Calculated properties

## MgIrAl2 in Cmcm
r2SCAN results
ε2 at 0.5 eV excluding the intraband (Drude) term: 59
ε2 at 0.75 eV excluding the intraband (Drude) term: 34
ε2 at 1 eV excluding the intraband (Drude) term: 27
ε2 at 1.25 eV excluding the intraband (Drude) term: 27
ε2 at 1.5 eV excluding the intraband (Drude) term: 22
ε2 at 2 eV excluding the intraband (Drude) term: 14

## HgInF in P4/nmm
r2SCAN results
ε2 at 0.5 eV excluding the intraband (Drude) term: 0.00
ε2 at 0.75 eV excluding the intraband (Drude) term: 0.00
ε2 at 1 eV excluding the intraband (Drude) term: 0.01
ε2 at 1.25 eV excluding the intraband (Drude) term: 0.58
ε2 at 1.5 eV excluding the intraband (Drude) term: 2.0
ε2 at 2 eV excluding the intraband (Drude) term: 16